1. SiC (P63mc), cleavage on the (10-10) plane, 6H polytype: r²SCAN (remark: this method missed its lab check; may depend on the slab's thickness; leaves out plastic flow and lattice trapping) minimum Griffith mode-I fracture toughness over crack-front directions 1.81 MPa m^0.5, Griffith fracture toughness K_Ic (max. over crack front orientations) 1.85 MPa m^0.5